Calculated properties

compound; symmetry; theory; magnetic moment [μB/atom]
zinc tetracyanonickelate; #132; r2SCAN; 0.00
NbOs2Ir; Cmcm; r2SCAN; 0.00
YAl4C4; #164; r2SCAN; 0.00
Rb2NaAlSb2; #72; PBE; 0.00